## strontium peroxide (I4/mmm, tetragonal), under 6 GPa pressure
HSE results
average electron effective mass: 0.57 m₀